Calculated properties

Formula & Case & Method & Remark & Favoured charge state with the Fermi energy at the 4H-SiC VBM [e] & Lowest-formation-energy charge state at the 4H-SiC conduction band minimum [e] \\
\hline
O vacancy with added 2 H near the interface of SiO2 on the polar faces of 4H-SiC & 5.0 Å into the amorphous SiO2 from interface 1, the Si face, (0001), of 4H-SiC against SiO2 & HISS & one site in one model; shallow levels aren't counted; the passivant doesn't stay bonded at the defect & 2 & 0.00 \\